Simulation summary

- HfO2(-111) (monoclinic, chlorinated surface, 9.2 Cl/nm²), top Hf atom (originally bonded to 4 O and 3 Cl) carrying 2 Br (the surface has 2 Cl fewer), 1.31 nm² cell: r²SCAN+rVV10 (remark: includes the strain of a crowded layer) Bader atomic charge of Hf 2.44 e, Q_Bader(ligands, total) -1.17 e, displacement of the Hf atom toward the vacuum 2.63 Å, shortest Hf–surface bond length 2.07 Å, number of remaining Hf–surface bonds 3